{"compound": "BaSrTi2O6 (BST 50/50)", "space_group": "P4/mmm, #123", "system": "uniaxially strained by +1% along [110]", "method": "GGA-PBE", "E_strained − E_unstrained [meV/atom]": 0.818, "uniaxial stress (+ tensile, − compressive) [GPa]": 2.251}
{"compound": "Ta2VC3", "space_group": "Immm, #71", "system": "(001) plane strained biaxially by -2.4%", "method": "MACE-MPA-0 (machine-learned potential)", "E_strained − E_unstrained [meV/atom]": 24.64, "avg. in-plane stress (+ = tension) [GPa]": -16.05}
{"compound": "LiInW2O8 (lithium indium double tungstate)", "space_group": "C2/c, #15", "system": "strained +1.5% in shear between [100] and [010]", "method": "GGA-PBEsol", "E_strained − E_unstrained [meV/atom]": 0.302, "shear stress component [GPa]": 0.556}
{"compound": "SnSi3C4", "space_group": "P-43m, #215", "system": "(111) plane strained biaxially by +1%", "method": "GFN1-xTB (tight binding)", "E_strained − E_unstrained [meV/atom]": 3.162, "avg. in-plane stress (+ = tension) [GPa]": 4.266}
{"compound": "Fe2Co3PtNi6", "space_group": "Pm, #6", "system": "(010) plane strained biaxially by -2%", "method": "SevenNet-0 (machine-learned potential)", "E_strained − E_unstrained [meV/atom]": 5.054, "avg. in-plane stress (+ = tension) [GPa]": -3.716}
{"compound": "PbZnSSe", "space_group": "P3m1", "system": "-1.5% uniaxial strain along [0001]", "method": "DFT-LDA", "E_strained − E_unstrained [meV/atom]": 0.301, "uniaxial stress (+ tensile, − compressive) [GPa]": -0.302}
{"compound": "Cd2Zn2S3Se", "space_group": "P3m1, #156", "system": "+3.6% strain along [1-100], no Poisson relaxation", "method": "Stillinger-Weber (force field)", "E_strained − E_unstrained [meV/atom]": 11.16, "uniaxial stress (+ tensile, − compressive) [GPa]": 4.346}
{"compound": "Ga4Al4NP7", "space_group": "Cm, #8", "system": "strained +2.4% in shear between [001] and [010]", "method": "GFN1-xTB (tight binding)", "E_strained − E_unstrained [meV/atom]": 1.469, "shear stress component [GPa]": 0.954}